Q: What does DFT-r2SCAN give for ordered Ta0.5Nb0.5S4 (P422, #89)?
A: The lattice constant a is 5.532 Å and the lattice constant c is 6.160 Å.

Task: estimate the DFT-PBE result for ordered Ga0.625Al0.375N (P3m1, #156).
Answer: lattice constant a 3.184 Å and lattice constant c 20.67 Å

Task: estimate the r²SCAN+D3(BJ) result for a Cl dopant on a S site (next to 3 Hf) in Hf2S2Se4Zr (P3m1, #156) (x_Cl = 12.5%).
Answer: lattice constant a 3.710 Å, lattice constant c 18.28 Å, mean distance from the doped site to its 3 nearest neighbours 2.675 Å and change in volume per atom -0.190 %

Q: What does DFT-PBEsol give for CSi6Sn (P1, #1)?
A: The lattice constant a is 3.692 Å, the lattice constant b is 6.400 Å and the lattice constant c is 6.568 Å.

Q: What does DFT-PBEsol give for a Sb dopant on a Sn site in full-Heusler Fe2SnV (x_Sb = 12.5%) (remark: not the ground state)?
A: The lattice constant a is 5.922 Å, the mean distance from the doped site to its 8 nearest neighbours is 2.522 Å and the change in volume per atom is 0.475 %.

Task: estimate the r²SCAN+D3(BJ) result for BiSb5Te9 (P1, #1).
Answer: lattice constant a 4.296 Å, lattice constant b 10.64 Å and lattice constant c 11.38 Å

Task: estimate the DFT-PBEsol result for P substituting for Ge (site 1 of 2) in Si3CGe2 (P3m1) (1 in 8).
Answer: lattice constant a 3.638 Å, lattice constant c 8.960 Å, mean distance from the doped site to its 4 nearest neighbours 2.280 Å and change in volume per atom -0.973 %

Q: What does DFT-PBEsol give for a W dopant on a Zr site in zirconium tantalum boride (ZrTaB4) (P6/mmm, #191) (1/4 substitution)?
A: The lattice constant a is 3.105 Å, the lattice constant c is 6.711 Å, the mean distance from the doped site to its 12 nearest neighbours is 2.475 Å and the change in volume per atom is -1.912 %.

Task: estimate the PBE+D3(BJ) result for a Bi dopant on a W site (site 2 of 2) in ordered Ta0.5Nb0.5WS4 (Pmm2, #25) (1/4 substitution).
Answer: lattice constant a 3.326 Å, lattice constant b 11.98 Å, lattice constant c 5.730 Å, mean distance from the doped site to its 6 nearest neighbours 2.664 Å and change in volume per atom 5.390 %

Task: estimate the DFT-r2SCAN result for RuAl2 (I4/mmm).
Answer: lattice constant a 3.123 Å and lattice constant c 8.434 Å

Q: What does DFT-PBEsol give for ordered In0.5Ga0.5As (Cm, #8)?
A: The lattice constant a is 7.192 Å, the lattice constant b is 4.152 Å, the lattice constant c is 7.220 Å, the density is 5.461 g/cm³, the mean distance to the nearest neighbour is 2.498 Å and the mean distance from As to its 4 nearest neighbours is 2.548 Å.

Task: estimate the DFT-PBEsol result for Ga substituting for Sn in SnSi3C2Ge2 (R3m) (1 in 4).
Answer: lattice constant a 3.563 Å, lattice constant c 36.24 Å, mean distance from the doped site to its 3 nearest neighbours 2.094 Å and change in volume per atom -1.845 %

Q: What does DFT-PBE give for a Fe dopant on a Cu site in Au-Cu-Sn compound AuCuSn8 (C222, #21) (1/4 substitution)?
A: The lattice constant a is 6.500 Å, the lattice constant b is 12.04 Å, the lattice constant c is 6.463 Å, the mean distance from the doped site to its 8 nearest neighbours is 2.705 Å and the change in volume per atom is -1.039 %.

Task: estimate the DFT-r2SCAN result for an In dopant on a Cd site (site 2 of 5) in Cd5S5SeZn (P3m1, #156) (1/20 substitution).
Answer: lattice constant a 4.129 Å, lattice constant c 20.43 Å, mean distance from the doped site to its 4 nearest neighbours 2.570 Å and change in volume per atom 0.713 %

Q: What does DFT-PBE give for ordered Zr1.5Ti0.5N (Amm2, #38)?
A: The lattice constant a is 3.242 Å, the lattice constant b is 7.677 Å and the lattice constant c is 7.349 Å.

Q: What does DFT-PBE give for the Pt-Ni-Al compound PtNiAl4 (I422, #97)?
A: The lattice constant a is 6.024 Å and the lattice constant c is 5.051 Å.

Task: estimate the PBE+D3(BJ) result for titanium molybdenum sulfide (TiMoS4) (Cm, #8).
Answer: lattice constant a 11.71 Å, lattice constant b 3.200 Å, lattice constant c 5.631 Å, density 4.347 g/cm³, mean distance to the nearest neighbour 2.396 Å and β of the conventional cell 99.77 °

Task: estimate the DFT-PBE result for ordered ZnS0.6Se0.4 (R3m, #160).
Answer: lattice constant a 3.930 Å, lattice constant c 48.27 Å, density 4.483 g/cm³, mean distance to the nearest neighbour 2.380 Å and shortest distance between two atoms 2.352 Å

Task: estimate the rVV10 result for niobium molybdenum sulfide (NbMoS4) (P-6m2, #187) (+3% biaxial strain in the (0001) plane).
Answer: lattice constant a 3.323 Å and lattice constant c 12.27 Å

Q: What does DFT-PBE give for an Ag dopant on a Cu site in rubidium copper hafnium nitride (RbCuHfN2) (P-4m2, #115) (1/6 substitution)?
A: The lattice constant a is 3.803 Å, the lattice constant c is 6.627 Å, the mean distance from the doped site to its 4 nearest neighbours is 2.266 Å and the change in volume per atom is 1.775 %.

Q: What does DFT-PBEsol give for an O dopant on a N site in titanium molybdenum nitride (TiMoN2) (P-3m1, #164) (1/18 substitution)?
A: The lattice constant a is 2.828 Å, the lattice constant c is 5.538 Å, the mean distance from the doped site to its 6 nearest neighbours is 2.179 Å and the change in volume per atom is 0.016 %.

Task: estimate the DFT (LDA) result for a N dopant on an O site (next to 1 Ta and 2 W) in tantalum tungsten oxide (TaWO4) (Cmmm, #65) (x_N = 12.5%) (remark: doubtful: the cells may differ in a second way, such as a distortion that only some of them made, so their differences needn't come from the stated change).
Answer: lattice constant a 6.849 Å, lattice constant b 6.930 Å, lattice constant c 2.858 Å, mean distance from the doped site to its 3 nearest neighbours 1.942 Å and change in volume per atom 1.193 %

Task: estimate the DFT-PBEsol result for a Zn dopant on an In site in ordered In0.5Al0.5P0.5As0.5 (R3m, #160) (1/7 substitution).
Answer: lattice constant a 4.052 Å, lattice constant c 19.93 Å, mean distance from the doped site to its 4 nearest neighbours 2.382 Å and change in volume per atom -1.832 %

Task: estimate the DFT-PBEsol result for InAlSb2 (P-4m2).
Answer: lattice constant a 4.481 Å, lattice constant c 6.340 Å, density 5.026 g/cm³, mean distance to the nearest neighbour 2.716 Å and mean distance from Al to its 4 nearest neighbours 2.687 Å